Na5At4Cl (I4/mmm); r2SCAN shifted to the HSE06 gap + SOC; refractive index at long wavelengths: 1.95; electronic permittivity: 3.80; refractive index at 589 nm: 2.05; birefringence at long wavelengths: 0.008; birefringence at 589 nm: 0.012; onset of direct absorption at 1 per μm: 2.75 eV